DFT results

Task: estimate the optB88-vdW//r2SCAN+rVV10 result for the reaction Ru(tmm)(CO)3 → Ru(tmm)(CO)2* + CO* (Ru(tmm)(CO)3 = tricarbonyl(trimethylenemethane)ruthenium) at a full inhibitor layer of phenol (bound by phenol → C6H5O* + ½ H2; 2.5 per nm²) on pristine Ru(0001) (1.57 nm² cell) (remark: not checked against measurements; the inhibitors move aside, over an unknown barrier).
Answer: reaction energy (from the separated reactants to the adsorbed products) -0.11 eV

Task: estimate the ωB97M-V//r2SCAN+rVV10 result for the reaction [C6H5N]H* + Hf(NMe2)4 → [C6H5N]Hf(NMe2)3* + HNMe2 (Hf(NMe2)4 = tetrakis(dimethylamido)hafnium) at a full inhibitor layer of aniline (bound by aniline → C6H6N* + H*; 1.7 per nm²), less one molecule per cell, on bare noncrystalline HfO2 (1.19 nm² cell) (remark: not checked against measurements; one patch of a glass that a learned potential made; the reference layer relaxed to a lower form).
Answer: transition-state energy (relative to the separated reactants) -2.07 eV, activation barrier (from the adsorbed state) 1.40 eV, reaction energy (from the separated reactants to the adsorbed products) -3.10 eV and reaction energy (from the separated reactants to the separated products) -2.21 eV

Task: estimate the transition-state theory on r2SCAN+rVV10 result for the reaction MoH2(C5H5)* + H2 → MoH3* + CpH on Si(100)-(2×1), with one H on each dimer atom, carrying the product of Si-H* + MoCp2H2 → Si-MoH2(C5H5)* + CpH (1.18 nm² cell, gas at 10 Pa) (remark: not checked against measurements; the precursor's own reaction is doubtful).
Answer: Arrhenius activation energy of desorption of the gaseous product (250 °C) 2.76 eV, log10 of the prefactor of desorption of the gaseous product in s⁻¹ (250 °C) 18.2 and log10 of the rate constant of desorption of the gaseous product in s⁻¹ (250 °C) -8.5

Q: What does rev-vdW-DF2//r2SCAN+rVV10 give for bis(cyclopentadienyl)nickel adsorbed on amorphous SiO2 with 4.1 OH/nm² (1.45 nm² cell) (remark: not checked against measurements; one patch of a glass that a learned potential made; the slab has a lower form)?
A: The molecular adsorption energy (negative if bound) is -0.77 eV.

Q: What does transition-state theory on rev-vdW-DF2//r2SCAN+rVV10 give for the reaction [C6H5N]H* + MoO2(acac)2 → [C6H5N]MoO2(acac)* + Hacac (MoO2(acac)2 = bis(acetylacetonato)dioxomolybdenum) at a full inhibitor layer of aniline (bound by aniline → C6H6N* + ½ H2; 4.5 per nm²), less one molecule per cell, on bare TiN(100) surface (1.78 nm² cell, gas at 10 Pa) (remark: not checked against measurements; from a constrained structure, not a true saddle; its electronic state is in doubt; the top may be a constrained point on the way into the layer; with estimated vibrations)?
A: The Arrhenius activation energy of the reaction from the adsorbed state (250 °C) is 0.66 eV, the log10 of the rate constant of the reaction from the adsorbed state in s⁻¹ (250 °C) is 5.7, the log10 of the reverse rate constant in s⁻¹ (250 °C) is 12.3 and the log10 of the reaction probability per collision (250 °C) is -6.6.

Q: What does transition-state theory on rev-vdW-DF2//r2SCAN+rVV10 give for MoO2Cl2 adsorbed on W(110) with a (2×1) overlayer of 0.5 ML O in threefold hollow sites (1.13 nm² cell, gas at 10 Pa) (remark: not checked against measurements; a bond of the adsorbed molecule is much longer than in the gas)?
A: The log10 of the equilibrium fractional coverage by the intact molecule, ignoring reactions (250 °C) is 0.0.

Task: estimate the rev-vdW-DF2//r2SCAN+rVV10 result for the reaction Mo(PhEt)2 → Mo(PhEt)* + PhEt (Mo(PhEt)2 = bis(ethylbenzene)molybdenum) on amorphous InGaZnO4 with 6.9 OH per nm² (1.16 nm² cell) (remark: not checked against measurements; one patch of a glass that a learned potential made; the slab has a lower form).
Answer: reaction energy (from the separated reactants to the adsorbed products) -0.68 eV, reaction energy (from the separated reactants to the separated products) -0.17 eV, reaction energy (from the separated reactants to the separated products, with the surface annealed) -0.27 eV and desorption energy of the gaseous product 0.51 eV

Task: estimate the transition-state theory on r2SCAN+rVV10 result for H2 adsorbed on a-Al2O3 (7.2 OH/nm²) bearing O-Mo(PhEt)(PhEt·H)* formed by O-H* + Mo(PhEt)2 → O-Mo(PhEt)(PhEt·H)* (2.22 nm² cell) (remark: not checked against measurements; one patch of a glass that a learned potential made; the slab has a lower form).
Answer: log10 of the prefactor of molecular desorption in s⁻¹ (250 °C) 12.4, log10 of the rate constant of molecular desorption in s⁻¹ (150 °C) 12.8, log10 of the rate constant of molecular desorption in s⁻¹ (250 °C) 12.8, log10 of the rate constant of molecular desorption in s⁻¹ (350 °C) 12.7 and log10 of the rate constant of molecular desorption in s⁻¹ (450 °C) 12.6

Task: estimate the r2SCAN+rVV10 result for the reaction Hf(NMe2)4 → C8H23HfN4* + H* (by C-H scission; Hf(NMe2)4 = tetrakis(dimethylamido)hafnium) at a full inhibitor layer of 1,3-diisopropylimidazol-2-ylidene (bound by IiPr → IiPr*; 1.3 per nm²) on bare Cu(111) (1.48 nm² cell).
Answer: reacting C-H distance at the transition state 2.03 Å, reacting H-Cu distance at the transition state 1.73 Å and reacting C-Cu distance at the transition state 2.83 Å

Task: estimate the r2SCAN+rVV10 result for HfCl4 adsorbed on a full inhibitor layer of (dimethylamino)trimethylsilane (bound by SiMe3(NMe2) → SiC5H14N* + ½ H2; 1.9 per nm²) on pristine Ir(111) (1.59 nm² cell) (remark: not checked against measurements; the inhibitors move aside, over an unknown barrier).
Answer: molecular adsorption energy (negative if bound) -1.14 eV